NiSi2 (Fm-3m) (-1% biaxial strain in the (001) plane) was studied in r²SCAN+rVV10, where its ρλ figure of merit for basal-plane transport equals 14.56 10⁻¹⁶ Ω m², its c-axis resistivity scaling figure of merit (ρ0λ) equals 13.21 10⁻¹⁶ Ω m², its energy relative to the unstrained structure equals 1.444 meV atom⁻¹ and its avg. in-plane stress (+ = tension) equals -1.712 GPa.
MgZrGa2 (P4/mmm) was studied in r2SCAN, where its ρλ figure of merit for basal-plane transport equals 15.51 10⁻¹⁶ Ω m² and its c-axis resistivity scaling figure of merit (ρ0λ) equals 13.80 10⁻¹⁶ Ω m².
SnSrC (P4/nmm) was studied in PBEsol, where its ρλ figure of merit for basal-plane transport equals 30.07 10⁻¹⁶ Ω m², its c-axis resistivity scaling figure of merit (ρ0λ) equals 31.73 10⁻¹⁶ Ω m², its ν (Hill average) equals 0.217, its polycrystalline P-wave velocity equals 4.352 km s⁻¹, its polycrystalline transverse sound velocity equals 2.617 km s⁻¹ and its Debye temperature ΘD from the average sound velocity equals 306.2 K.
SnNbHf (I4mm) was studied in r2SCAN, where its ρλ figure of merit for basal-plane transport equals 16.59 10⁻¹⁶ Ω m² and its c-axis resistivity scaling figure of merit (ρ0λ) equals 10.96 10⁻¹⁶ Ω m².
Within BEEF-vdW, hcp Al (P6₃/mmc) is found to have a ρλ figure of merit for basal-plane transport of 4.992 10⁻¹⁶ Ω m² and a c-axis resistivity scaling figure of merit (ρ0λ) of 4.448 10⁻¹⁶ Ω m².
Within PBEsol, InZnHf (P6₃/mmc) is found to have a ρλ figure of merit for basal-plane transport of 38.77 10⁻¹⁶ Ω m², a c-axis resistivity scaling figure of merit (ρ0λ) of 10.65 10⁻¹⁶ Ω m², a ν (Hill average) of 0.251, a polycrystalline P-wave velocity of 4.336 km s⁻¹, a polycrystalline transverse sound velocity of 2.499 km s⁻¹ and a Debye temperature ΘD from the average sound velocity of 311.9 K.
Ni₂YCaAs₂ (P3̄m1) was studied in PBEsol, where its ρλ figure of merit for basal-plane transport equals 15.79 10⁻¹⁶ Ω m², its c-axis resistivity scaling figure of merit (ρ0λ) equals 804.5 10⁻¹⁶ Ω m², its ν (Hill average) equals 0.285, its polycrystalline P-wave velocity equals 5.177 km s⁻¹, its polycrystalline transverse sound velocity equals 2.837 km s⁻¹ and its Debye temperature ΘD from the average sound velocity equals 357.6 K.
VScN₂ (R3̄m) was studied in r2SCAN, where its ρλ figure of merit for basal-plane transport equals 9.612 10⁻¹⁶ Ω m² and its c-axis resistivity scaling figure of merit (ρ0λ) equals 19.21 10⁻¹⁶ Ω m².
Within PBEsol, CuCdPt₂ (P4mm) (on the lattice of Pt2AuCu) is found to have a ρλ figure of merit for basal-plane transport of 7.295 10⁻¹⁶ Ω m² and a c-axis resistivity scaling figure of merit (ρ0λ) of 12.05 10⁻¹⁶ Ω m².
Al₂ZnTa (P4/mmm) was studied in r2SCAN, where its ρλ figure of merit for basal-plane transport equals 10.57 10⁻¹⁶ Ω m² and its c-axis resistivity scaling figure of merit (ρ0λ) equals 10.94 10⁻¹⁶ Ω m².
Within PBEsol, HfAg5 (P4/mmm) is found to have a ρλ figure of merit for basal-plane transport of 9.140 10⁻¹⁶ Ω m², a c-axis resistivity scaling figure of merit (ρ0λ) of 13.89 10⁻¹⁶ Ω m², a ν (Hill average) of 0.383, a polycrystalline P-wave velocity of 3.709 km s⁻¹, a polycrystalline transverse sound velocity of 1.618 km s⁻¹ and a Debye temperature ΘD from the average sound velocity of 210.2 K.
AlGa₂Ti (I4̄m2) was studied in r2SCAN, where its ρλ figure of merit for basal-plane transport equals 13.74 10⁻¹⁶ Ω m² and its c-axis resistivity scaling figure of merit (ρ0λ) equals 15.57 10⁻¹⁶ Ω m².